Calculated properties

Formula; Symmetry; Functional; Remark; Result
Rb4OsN3; P-1; HSE06; -; calculated direct gap Eg^dir 1.12 eV
YNiGa2Al4; P4/mmm; r²SCAN; -; mean atomic volume 17 A^3/atom
titanite-type CaGe2O5; C2/c; r²SCAN; elastically unstable; second-order elastic constant C46 47.6 GPa
Sr2CaBiO6; P2_1/c; r²SCAN; -; "magnitude of e²qQ/h at the Ca site 1.13 MHz; highest NQR transition frequency for Ca 0.234 MHz; Vzz at the Bi nucleus -6.93 ×10²¹ V/m²; EFG asymmetry parameter η at the Bi site 0.56; magnitude of e²qQ/h at the Bi site 70.7 MHz; highest NQR transition frequency for Bi 11.5 MHz"